According to PBEsol + Landauer transport, Si-decorated Σ3 (111)[11̄0] STGB of BCC W (at interstitial sites, 5.75 atoms nm⁻² of solute) (remark: the same calculation in r2SCAN missed its lab check on pure metals' clean boundaries; the solute changed the boundary's structure; may not be converged) has a ΔγGB (specific resistance change from the clean GB) of 0.44 fΩ m², a resistance-area product of 1.85 fΩ m², an average electron reflection coefficient of 63.3 % and an area-normalized Landauer conductance of 0.3414 ×10¹⁵ S/m².